Calculated properties

optB88-vdW run on trigonal Zr₆RhAs₂ (P31m), neutral N in an interstitial position (Nᵢ), 27 atoms per supercell, pure elements as reference (remark: doubtful: it includes the strain energy of another functional's geometry) finished: ΔE_f = -1.74 eV